At the RPBE on r2SCAN geometries level, interstitial tin (Snᵢ) diffusion in tetragonal Ti₂CN (I4₁/amd) (an ordered alloy) (remark: not checked against measurements) shows a migration barrier within the (001) plane of 2.69 eV, a migration barrier in all three dimensions of 2.88 eV and a transition-state solution energy of Sn, highest saddle, vs. elemental bulk Sn of 14.56 eV.
According to harmonic transition-state theory on rev-vdW-DF2, the surface reaction Ni(CH₂CHCH₂)₂(a) → Ni(CH₂CHCH₂)(a) + CH₂CHCH₂(a) on Si-terminated NiSi₂(111) with Cl preadsorbed at 7.8 atoms nm⁻² (1.15 nm² cell) (remark: this method missed its lab check on clean surfaces' barriers; the surface itself rearranges; the layer rearranges into a higher form than its reference, and a lower one may exist; may be too fast, as any rise to the separated fragments isn't counted) has a log10 of the reactive sticking coefficient at 300 °C, neglecting site blocking by the layer of -10.1.
At the rev-vdW-DF2//r2SCAN+rVV10 level, N-covered Al(100) at a coverage of 3.1 N atoms/nm², starting from the clean surface (1.27 nm² cell) (remark: a rebuilt layer, which a real surface needn't reach; r2SCAN+rVV10 missed its lab check on level shifts) shows a Φ of 4.34 eV and a ΔΦ relative to the unmodified surface of -0.10 eV.
At the DD-PBE0 on HSE06 geometries level, a tantalum-on-hafnium substitution neighboring a silicon-on-hafnium substitution (Ta(Hf)–Si(Hf)) in m-HfO₂ (charge 0, spin 1/2, about C1 symmetry, nucleus: Ta with 7 O at 1.97 to 2.24 Å, part of the defect, 4.0 Å from the atom with the most spin) (remark: transition-metal guests' couplings missed their lab check; the PAW potential made test molecules' isotropic parts too large; the isotropic part lacks core polarization) shows an isotropic hyperfine coupling constant of ¹⁸¹Ta of -14.0 MHz.
At the harmonic transition-state theory on RPBE//rev-vdW-DF2 level, the step HCOOH* → HCO* + OH* on the (101̄5) surface of ruthenium precovered with 1.8 PhEt per nm² (1.69 nm² cell, PhEt: ethylbenzene) (remark: an adsorbed state may be short-lived) shows a log10 k_f(200 °C) in s⁻¹ of 7.0, a log10 k_f(300 °C) in s⁻¹ of 7.9 and a log10 k_f(400 °C) in s⁻¹ of 8.6.
According to r2SCAN on r2SCAN+rVV10 geometries, a C atom (in C5H5F3O2; bonded to 2 C and O) of reacted trifluoroacetylacetone (enol) (turned into C6H8F3O2 (with CH3 from the slab, on Si)) on low-cristobalite SiO₂ (101) facet carrying trimethylsilyloxy groups at 2.4/nm² and OH at 2.4/nm² (coverage 0.61 per nm²) (remark: one of several forms of this termination; other products may be lower) has a Bader charge on C in the ground state of 0.55 e, a Bader charge on core-ionised C, counting the hole's positive charge of -0.60 e and an increase in the adsorbate's Bader electron population with the core hole (an overestimate of the charge transfer) of 0.18.
At the r2SCAN meta-GGA level, a Ga atom (bonded to 5 O; to 4 O without the defect; 2.32 Å from the defect) at interstitial H (charge +1; as a hydroxyl; nearest metals Ga at 2.3 Å, Ga at 2.3 Å, Ga at 2.5 Å, Ga at 3.3 Å and Ga at 3.3 Å) in amorphous gallium zinc oxide with an atomic Ga:Zn ratio of 5:1 (remark: not checked against measurements; a learned potential made the glass; without the cell's charged background, about 0.2 eV higher per unit of positive charge; with the core hole its sign may differ) shows an initial-state Ga 1s core-level shift (CLS) from the mean Ga binding energy in the defect-free film of 0.18 eV and a Ga 1s binding energy shift in the initial-state approximation, relative to the same atom without the defect of 0.36 eV.
At the DD-PBE0 on HSE06 geometries level, a silver-on-silicon substitution (Ag(Si)) in 3C-SiC (F4̄3m) (3C polytype, charge +1, spin 1, about C3v symmetry) shows a total spin-up minus spin-down population of the Ag atoms of 0.28 electrons, a total spin-up minus spin-down population of the C atoms of 1.59 electrons and a total spin-up minus spin-down population of the Si atoms of 0.13 electrons.
According to HSE06 ΔSCF on r2SCAN+rVV10 geometries, a C atom (in C5H2F6O2; bonded to H and 2 C) of reacted hexafluoroacetylacetone (enol) (inserted into a surface Ge-Si bond) on Si₀.₅Ge₀.₅(100) with every Si–Ge dimer saturated by OH (on Si) and H (on Ge), adjacent dimers in a row oppositely oriented (coverage 0.82 per nm²) (remark: not checked against measurements; one random arrangement of the alloy; other products may be lower) has a ΔBE(C 1s) vs. C bonded to H and 2 C in Hhfac(g) of -2.78 eV.
According to r2SCAN meta-GGA, cubic Ag (Fm3̄m) (in shear on (111) along [1-10], other stresses relaxed) has a volumetric strain at a shear strain of 17.5% of 0.6 %.
According to DFT (PBEsol), the band of the Ge-Si stretch of SiH3 bonded to Ge (one mode per cell) at the reacting site before the step SiH3* → SiH* + H2(g) (at two bonded surface atoms (Ge-SiH3 and Ge-H)) on otherwise H-covered Si(110) (1.3 nm² cell) has a harmonic frequency of 335 cm^-1.
According to r2SCAN+rVV10, the etch step (*Ge)(*GeH)2Ge• + CH3F(g) → (*Ge)(*GeH)2GeF + CH3(g) (the dangling bond taking F from CH3F) on Ge(110), with one H on each top Ge atom (1.36 nm² cell) (remark: not checked against measurements) has an adsorption energy of the pre-reaction complex (negative if exothermic) of -0.18 eV, a net energy change from isolated reactants to isolated products of -0.11 eV, a ΔE_rxn from isolated reactants to adsorbed products (before desorption) of -0.23 eV and a desorption energy of the gas-phase product of 0.12 eV.
At the r2SCAN meta-GGA level, monoclinic P21/c Hf₀.₇₅Zr₀.₂₅O₂ with 12.5% cation-site Gd doping and 3.12% of O sites vacant for charge compensation (stress-free, one quasi-random Hf21Zr7Gd4O62 cell) (remark: not checked against measurements) shows a one third of the trace of the optical dielectric tensor of 4.52.
According to r2SCAN meta-GGA, a Ga atom (with a share of the trapped electrons; neighbours O at 1.88, 1.91, 2.04 and 2.12 Å; nearest metal In at 2.75 Å; 2.75 Å from the defect) at interstitial H (charge -1; as a hydroxyl; nearest metals Zn at 2.4 Å, Zn at 2.4 Å, Zn at 2.4 Å, Ga at 2.6 Å and In at 2.7 Å) in amorphous In-Ga-Zn oxide (In:Ga:Zn = 5:1:6) (remark: such values missed their lab check; a learned potential made the glass; it may ionize in a larger cell; metals trap two of the electrons, and in HSE06 such forms are almost never as stable as charge +1; includes a lasting rearrangement of the glass) has a C_Q(⁷¹Ga) of 11.0 MHz and a quadrupole asymmetry parameter η of 0.49.
According to DFT (PBEsol), an isolated Ga adatom on Pt(100) (remark: the same calculation in r2SCAN+rVV10 missed its lab check on metal adatoms) has an adatom binding energy relative to the free atom (negative = bound) of -5.366 eV.
According to r2SCAN on HSE06 geometries, hydrogen in an interstitial position neighboring hydrogen in an interstitial position (Hᵢ–Hᵢ) in zircon (ZrSiO₄) (charge +1, spin 1/2, about C1 symmetry, nucleus: O with 1 Si at 1.61 Å and 2 Zr at 2.17 to 2.20 Å, 2.17 Å from the atom with the most spin) (remark: this charge is never the stable one) has a ∫(ρ↑ − ρ↓) dV over the atom's Voronoi cell of 0.044 electrons.
At the HSE06 at r2SCAN's lattice level, fluorine in an interstitial position neighboring a tin-on-gallium substitution (Fᵢ–Sn(Ga)) in wurtzite GaN (P6₃mc) (charge 0, Cs symmetry, local vibrational mode: the 3rd highest of 6, mostly of atoms other than the defect's F) (remark: may lie within the host's longitudinal optical band) shows a harmonic vibrational frequency of 785 cm^-1.
At the r2SCAN on HSE06 geometries level, a sodium-on-zinc substitution neighboring a sodium-on-zinc substitution (Na(Zn)–Na(Zn)) in wurtzite ZnO (charge -1, spin 1/2, about Cs symmetry, nucleus: Na with 4 O at 2.15 to 2.25 Å, part of the defect, 2.25 Å from the atom with the most spin) shows a ²³Na nuclear quadrupole coupling constant of 3.30 MHz and a ∫(ρ↑ − ρ↓) dV over the atom's Voronoi cell of 0.003 electrons.
At the RPBE + dilute-defect thermodynamics level, orthorhombic Al₆Re (Cmcm) (0.2 at.% excess Al) (remark: the same calculation in r2SCAN missed its lab check on diffusion in compounds) shows an effective activation energy for Al vacancy-mediated diffusion along the a axis at 300 °C (formation + migration) of 2.00 eV and a Q_eff (E_f + E_m) for diffusion via Al interstitials, ∥ a, 300 °C of 1.74 eV.
According to PBEsol ΔSCF on r2SCAN+rVV10 geometries, a C atom (bonded to 3 H and C; one of 4 alike) of intact adsorbed Si(OEt)4 on TaN(100) (cubic, clean, distorted) (coverage 0.65 per nm²) (remark: not checked against measurements; the thin slab distorts; the surface is metastable, as it has a lower form; the slab is probably too thin, so it may be 0.4 eV off; the hole is probably overscreened in this small cell) has a core-level C 1s binding-energy shift (relative to C bonded to 3 H and C in gaseous Si(OEt)4, after adding the adsorbate-free surface's work function) of -1.14 eV.
According to G0W0@ωB97X-D3(BJ)//ωB97X-D3(BJ), gaseous MgCp2(OH2) (name: aquabis(cyclopentadienyl)magnesium) (remark: not checked against measurements) has an ionization energy of occupied level 8, counted from the highest, degenerate levels grouped of 14.0 eV, an ionization energy of occupied level 9, counted from the highest, degenerate levels grouped of 16.7 eV, an ionization energy of occupied level 10, counted from the highest, degenerate levels grouped of 17.0 eV, an ionization energy of occupied level 11, counted from the highest, degenerate levels grouped of 17.4 eV, an ionization energy of occupied level 12, counted from the highest, degenerate levels grouped of 20.3 eV and an ionization energy of occupied level 13, counted from the highest, degenerate levels grouped of 21.9 eV.
According to HSE06 hybrid DFT, hydrogen in an interstitial position neighboring a gallium-on-tin substitution (Hᵢ–Ga(Sn)) in rutile SnO₂ (P4₂/mnm) (charge +1, spin 1/2, about C1 symmetry, nucleus: O with 2 Sn at 2.18 Å, 1 Ga at 2.25 Å and 1 H at 2.45 Å, with the most spin) has a p-orbital spin population in the atom's PAW sphere of 0.722 electrons.
At the ωB97X-D3(BJ) level, the precursor complex in the gas-phase ligand metathesis of Ga(C₂H₅)₃ with SiCl(CH₃)₃ giving Ga(C₂H₅)₂Cl and Si(CH₂CH₃)(CH₃)₃ (singlet) shows a Ga–C separation for the bond that undergoes scission in the reaction of 1.99 Å, a MBO(Ga–C) for the bond broken during the reaction of 0.99, a Si–Cl separation for the bond that undergoes scission in the reaction of 2.11 Å, a MBO(Si–Cl) for the bond broken during the reaction of 0.95, a Ga-Cl internuclear distance for the bond formed in going from reactants to products of 2.71 Å and a Mayer bond order for the gallium–chlorine bond established in the course of the reaction of 0.20.
According to rev-vdW-DF2, SiHCl₂* on Si-terminated tetragonal MoSi₂(112) with F* preadsorbed at 14.5 nm⁻² (1.24 nm² cell) (remark: this method missed its lab check on clean surfaces; the surface itself rearranges; the layer rearranges into a higher form than its reference, and a lower one may exist; an adsorbed state may be short-lived; the layer has a lower arrangement that the search missed; may include a further rebuilding of the surface) has a formation energy referenced to gas-phase HCl, SiH₄ and H₂ of -1.37 eV and a weakening of adsorption relative to the clean surface (positive if weaker) of 1.24 eV.